Simulation summary

r2SCAN on HSE06 geometries run on bixbyite indium oxide [#206], germanium–fluorine complex (Ge_In–F_i), charge +1, spin 1/2, on the In site with 6 O at a mean 2.18 Å, about C1 symmetry, nucleus: In with 6 O at 2.10 to 2.37 Å, 2.37 Å from the atom with the most spin (remark: a lower, rearranged state exists; the isotropic part lacks core polarization) finished: isotropic part of the ¹¹⁵In hyperfine interaction = -38.2 MHz, ¹¹⁵In anisotropic HF coupling A_aniso (A∥ = A_iso + 2A_aniso) = -1.61 MHz
DD-PBE0 on HSE06 geometries run on IGZO [#10], iridium incorporated on the gallium sublattice (Ir_Ga), Ga and Zn ordered in rows, charge +1, spin 1/2, about Cs symmetry, nucleus: In with 6 O at 2.16 to 2.23 Å, 5.0 Å from the atom with the most spin, mean of 2 alike (remark: the isotropic part lacks core polarization) finished: isotropic part of the ¹¹⁵In hyperfine interaction = 3.22 MHz, ¹¹⁵In anisotropic HF coupling A_aniso (A∥ = A_iso + 2A_aniso) = 0.19 MHz